clean Si(001)-2×1, reaction Si3H8(g) → SiH(SiH3)2* + H* (dissociative adsorption) at the two atoms of one dimer (bare Si and bare Si), 2.36 nm² cell by transition-state theory on HSE06-D3(BJ)//r2SCAN+rVV10 (remark: r2SCAN+rVV10 missed its lab check on barriers) => log10 of the reaction rate per free site in s⁻¹ from the gas at 1 Torr and 600 °C 4.3, log10 of the reaction rate per free site in s⁻¹ from the gas at 1 Torr and 800 °C 3.7, log10 of the reaction rate per free site in s⁻¹ from the gas at 1 Torr and 1000 °C 3.3, log₁₀ of the first-order rate constant for reaction from the adsorbed state, in s⁻¹, at 400 °C 9.9, log₁₀ of the first-order rate constant for reaction from the adsorbed state, in s⁻¹, at 600 °C 10.5, log₁₀ of the first-order rate constant for reaction from the adsorbed state, in s⁻¹, at 800 °C 10.9
a shorted capacitor of tetragonal (P4mm) BaTiO3 (001) between Ir-ended IrAl(001) electrodes, 16 cation planes thick, ending in TiO2 below and BaO above, CsCl-type IrAl strained to fit the film, abrupt single-domain model, polarized away from the top interface, at the interface that the polarization points toward by r2SCAN+rVV10 (remark: not checked against measurements; the electrode is strained by up to 6.2%) => areal density of O(film)–Ir(electrode) contacts 12.7 per nm², closest O(film)···Ir(electrode) contact 2.08 angstrom, average contact length d_avg from oxygen in the film to iridium in the electrode 2.08 angstrom, areal density of Ti(film)–Ir(electrode) contacts 25.4 per nm², closest Ti(film)···Ir(electrode) contact 2.77 angstrom, average contact length d_avg from titanium in the film to iridium in the electrode 2.77 angstrom
InGaZnO4 with an amorphous structure, Zn atom (bonded to 4 O; 3.62 Å from the defect) at an O vacancy (charge +2; the missing O was bonded to 2 Ga and 1 Zn; nearest metals Ga at 1.6 Å, Zn at 1.9 Å, Zn at 2.5 Å, Ga at 2.8 Å and Zn at 3.1 Å) by HSE06 on r2SCAN geometries (remark: such values missed their lab check; a learned potential made the glass; includes a lasting rearrangement of the glass) => QCC C_Q for Zn-67 -16.9 MHz
Al(N(CH3)2)3Cl adsorbed on Al-terminated γ-TiAl(110) by rev-vdW-DF2 (remark: this method missed its lab check) => energy of formation from Al(s), CH4(g), NH3(g), HCl(g) and H2(g) 0.81 eV
Sc-doped wurtzite AlN with Sc on 50% of cation sites, (0001) film at -3% biaxial strain, one quasi-random Al24Sc24N48 cell by r²SCAN (remark: not checked against measurements) => cell parameter a 3.275 angstrom, cell parameter c 5.144 angstrom
NH3* + O* → NH2* + OH* on Al-terminated RuAl(100) by harmonic transition-state theory on RPBE//rev-vdW-DF2 => common logarithm of the rate constant of the back reaction in s⁻¹ per site, at 300 °C and unit coverages 10.2
gaseous ZnMe(SH)⁻, doublet, anion of: methyl(sulfanyl)zinc by ωB97X-D3(BJ) => Zn–C distance 2.034 angstrom, Zn–S distance 2.328 angstrom, C–Zn–S valence angle 120 deg
gas-phase dissociative ionization e⁻ + RhCp(C2Me2)(CO) → RhCp(CO)⁺ + MeC≡CMe + 2 e⁻, C2Me2: 2-butyne by r2SCAN-D4//ωB97X-D3(BJ) (remark: not checked against measurements) => thermochemical threshold Eth(0 K) 8.87 eV